{"formula": "ordered Ba0.25Sr0.75CaCoP2O8", "sg": "No. 1", "xc": "r²SCAN+U", "formation energy per atom [eV per atom]": -2.83}
{"formula": "Nb3As5O15", "sg": "Pnc2", "xc": "r²SCAN+rVV10", "formation energy per atom [eV per atom]": -1.93}
{"formula": "tin telluride Sn2Te5", "sg": "No. 12", "xc": "r²SCAN+rVV10", "formation energy per atom [eV per atom]": -0.09}
{"formula": "V5GeSi2 (011)", "sg": "No. 69", "xc": "DFT-r2SCAN", "γ_surf [J/m²]": 2.45}
{"formula": "Ga7BSe20", "sg": "No. 8", "xc": "rev-vdW-DF2", "formation energy per atom [eV per atom]": -0.33}
{"formula": "plutonium aluminum silicide Pu2Al3Si4", "sg": "No. 64", "case": "(110) surface plane", "xc": "DFT-r2SCAN", "γ_surf [J/m²]": 1.08}
{"formula": "gallium ruthenium oxide GaRu2O6", "sg": "No. 150", "xc": "DFT-r2SCAN", "volume [Å³/atom]": 10.1}
{"formula": "YAsTe3", "sg": "No. 11", "xc": "r²SCAN+rVV10", "incompressibility [GPa]": 28}